Calculated properties

Task: estimate the a study of an altermagnet's splitting in HSE06 (with r2SCAN's k-mesh correction) result for Li4RhO4 (space group P4_2/mcm, #132).
Answer: average altermagnetic splitting ⟨ΔE⟩ from HSE06 0.036 eV

Q: What does a study of an altermagnet's splitting in HSE06 (with r2SCAN+U's k-mesh correction) give for Fe2O(PO4) (space group I4_1md, #109) (remark: from a coarse k-mesh)?
A: The average altermagnetic splitting ⟨ΔE⟩ from HSE06 is 0.294 eV.

Q: What does a study of an altermagnet's splitting in HSE06 (with r2SCAN+rVV10's k-mesh correction) give for ReCl4 (space group Fdd2, #43)?
A: The average altermagnetic splitting ⟨ΔE⟩ from HSE06 is 0.053 eV.

Q: What does a study of an altermagnet's splitting in HSE06 (with r2SCAN's k-mesh correction) give for Ba2Ru2O7 (space group C2)?
A: The average altermagnetic splitting ⟨ΔE⟩ from HSE06 is 0.045 eV.

Task: estimate the a test of r2SCAN+U's magnetic order (no splitting calculated) result for trirutile-type LiV2F6.
Answer: average altermagnetic splitting ⟨ΔE⟩ from HSE06 0.000 eV

Q: What does a study of an altermagnet's splitting in HSE06 (with r2SCAN+rVV10's k-mesh correction) give for TlCuFe2Te4 (space group Fmm2, #42) (remark: from a coarse k-mesh)?
A: The average altermagnetic splitting ⟨ΔE⟩ from HSE06 is 0.055 eV.

Task: estimate the hybrid DFT (HSE06) result for orthorhombic perovskite NaVF3.
Answer: average altermagnetic splitting ⟨ΔE⟩ from HSE06 0.001 eV

Task: estimate the a test of r2SCAN+U+rVV10's magnetic order (no splitting calculated) result for MnClF2 (space group I4/mcm).
Answer: average altermagnetic splitting ⟨ΔE⟩ from HSE06 0.000 eV